compound & symmetry & system & method & result \\
\hline
hexagonal niobium diboride & - & Zr atom occupying a Nb lattice site, 1 in 8 & r²SCAN & lattice constant a 3.109 Å; lattice constant c 3.351 Å; mean distance from the doped site to its 12 nearest neighbours 2.471 Å; change in volume per atom 1.290 % \\
cubic FeNi$_6$Pt & Fm$\bar{3}$m, No. 225 & - & r²SCAN & lattice constant a 7.150 Å \\
4H-germanium & P6$_3$/mmc, No. 194 & substitutional Sb (site 1 of 2), 1 in 32 & r²SCAN & lattice constant a 4.047 Å; lattice constant c 13.19 Å; mean distance from the doped site to its 4 nearest neighbours 2.639 Å; change in volume per atom 2.566 % \\
InGa2N3 & Cm & - & GGA-PBEsol & lattice constant a 17.10 Å; lattice constant b 3.284 Å; lattice constant c 5.725 Å \\